Computed values

Compound; System; Functional; Remark; EB(C 1s) (adsorbate-free surface E_vac = 0, calibrated to one experimental line) [eV]
hydroxylated α-cristobalite SiO2(101) (single silanols, 4.9 OH/nm²); "C atom (in C5HCuF6O2; bonded to 3 F and C; one of 2 alike) of the adsorbed product of the step O-H* + Cu(hfac)2 → O-Cu(hfac)* + Hhfac, coverage 0.61 per nm²"; PBEsol ΔSCF on r2SCAN+rVV10 geometries; "its lab check passed, but had no case like this; the product may have lower forms"; 298.23